formula  case  method  remark  F vibrational frequency (lowest of three modes, frozen lattice) [cm-1]  intermediate frequency among the three frozen-host vibrational modes of the fluorine atom [cm-1]  highest of the three vibrational frequencies of F (host atoms fixed) [cm-1]
subsurface interstitial F under the Si-terminated PtSi(011) surface  axes b < a < c, the most weakly bound atom of an adsorbed layer of 10.1 F atoms/nm² (8 per cell), with the others left on the surface, most stable site 2.37 to 4.73 Å deep  rev-vdW-DF2  the layer reconstructs the surface, and other reconstructions may be lower; metastable, as a structure with a displaced host atom lies lower  159  259  629
interstitial F in the subsurface of Al/Ni-terminated NiAl(110)  the most weakly bound atom of an adsorbed layer of 5.7 F atoms/nm² (4 per cell), with the others left on the surface, most stable site 2.15 to 4.3 Å deep  rev-vdW-DF2  metastable, as a structure with a displaced host atom lies over 1 eV lower  155  355  357
subsurface F interstitial in Ru/Si-terminated RuSi(110) with the CsCl structure  1.4 F atoms/nm², most stable site up to 2.15 Å deep  rev-vdW-DF2  a host atom moved far off its site; metastable, as a structure with a displaced host atom lies lower  221  294  628
subsurface F interstitial at the Si-terminated ZrSi₂(021) surface  axes c < a < b, the most weakly bound atom of an adsorbed layer of 9.8 F atoms/nm² (6 per cell), with the others left on the surface, most stable site 2.58 to 5.16 Å deep  rev-vdW-DF2  -  184  281  491